Computed values

| Crystal | Case | Method | W–O bond distance to the ligand [Å] | Bond distance between tungsten and the oxo oxygen [Å] | Shortest W–O(aqua) bond length [Å] | Maximum W–O distance to coordinated water [Å] |
|---|---|---|---|---|---|---|
| [WO<sub>2</sub>(H<sub>3</sub>SiO<sub>4</sub>)<sub>2</sub>(H<sub>2</sub>O)<sub>2</sub>](aq) | distorted octahedral, singlet, ligand bound by 2 O, protonated at O ×6; ligand, in any protonation state: silicate | B3LYP-D4/C-PCM with no outer waters | 1.937 | 1.733 | 2.335 | 2.340 |